trigonal SnSSe (P3m1), P3m1 chemical order, 10% hetero-pairs by PET-OMat-S+D3(BJ) (machine-learned potential) → energy relative to the P3m1 order with 20% unlike pairs -1.333 meV/atom
berlinite aluminium phosphate, under +2.25% shear between [0001] and [11-20] by PBE (remark: doubtful) → hole mass (harmonic mean over directions) 4.481 m_e